formula  method  remark  result
Pnma LaRhO3(001) on P-4m2 AlInP2(100) [zincblende (110)]  r²SCAN+rVV10  -  work of interfacial separation 2.65 J/m²; closest atomic contact across the interface 1.81 angstrom; interface dipole (ID) -1.26 eV
P4132 Nb3Al2C(110) on Fm-3m Au(110)  r²SCAN+rVV10  -  work of interfacial separation 3.79 J/m²; closest atomic contact across the interface 2.50 angstrom; contact potential difference -1.22 eV
cubic BeS (100)/tetragonal SnO2 (100) interface, fit 2  r²SCAN+rVV10  -  work of interfacial separation 2.06 J/m²; closest atomic contact across the interface 1.58 angstrom; interface dipole (ID) 1.74 eV
cubic BaTe (100)/cubic CaF2 (110) interface  r²SCAN+rVV10  -  work of interfacial separation 0.398 J/m²; closest atomic contact across the interface 2.66 angstrom; interface dipole (ID) 1.08 eV
hexagonal NbSe2 (0001)/orthorhombic GeF2 (101) interface  r²SCAN+rVV10  this method failed a lab check: work of separation  work of interfacial separation 0.238 J/m²
P-1 In4Sn3O12(100) on R-3c CaCO3(21-34)  r²SCAN+rVV10  -  work of interfacial separation 1.35 J/m²; closest atomic contact across the interface 2.21 angstrom; interface dipole (ID) 0.570 eV
hexagonal Ti2AlC (0001)/orthorhombic LiC (101) interface, fit 2  r²SCAN+rVV10  this method failed a lab check: work of separation  work of interfacial separation 2.60 J/m²
R-3m LiPb(11-20) on Pnma HfSi(210)  r²SCAN+rVV10  -  work of interfacial separation 1.41 J/m²; closest atomic contact across the interface 2.60 angstrom; contact potential difference -0.365 eV